| formula | space group | case | theory | result |
|---|---|---|---|---|
| 211 MAX phase Ta2AlC | - | - | r²SCAN, from the optical spectrum | intraband plasma frequency 5.00 eV |
| Th4SbTe3 | Pm-3m, no. 221 | wavelength: 800, thickness: 10 | PBEsol, from the optical spectrum | intraband plasma frequency 4.90 eV |
| Li3La | Cmcm, no. 63 | - | r2SCAN | calculated bandgap 0.00 eV |
| Na2CuSn14As2 | F-43m | - | r2SCAN | E_form -0.04 eV/atom |
| KP3S2 | P21/m, no. 11 | - | r2SCAN | magnetic moment per atom 0.00 μ_B/atom |
| ThSe2 | Amm2, no. 38 | - | r²SCAN, of the electrons alone, at long wavelengths | refractive index 3.166; linear birefringence 0.043 |
| NaTlSb2S4 | C2, no. 5 | - | r²SCAN+rVV10 | maximum eigenvalue of the hole effective-mass tensor 0.59 m₀; separation ΔE between the top valence band and the next lower band at the hole band edge 1.48 eV; minimum energy separation to the next conduction band for states near the CBM 0.18 eV; smallest energy separation to the next band among states near the valence band maximum 1.14 eV; m*_max (electrons and holes, all directions) 2.60 m₀ |
| NaAlMoO4F2 | P21/c, no. 14 | - | r2SCAN | atomic volume 12.9 Å³ per atom |
| Sr3Pb5TeBr14 | Imm2, no. 44 | - | r2SCAN | E_form -1.51 eV/atom |
| AuSiSb | Cc, no. 9 | - | r²SCAN with spin-orbit coupling | r2SCAN spin splitting at the valence band maximum 40 meV; spin splitting at the bottom of the conduction band with the r2SCAN meta-GGA 45 meV; r2SCAN VBM valley splitting 40 meV |
| La2Lu3Pd2Ag2 | Cmmm, no. 65 | - | r2SCAN | E_form -0.46 eV/atom |
| CaAgVO4 | Cmcm, no. 63 | - | r²SCAN+rVV10 | density 4.54 g/cm3; decomposition energy ΔEd (compound minus competing phases) -5 meV atom⁻¹; cohesion energy 5.54 eV/atom |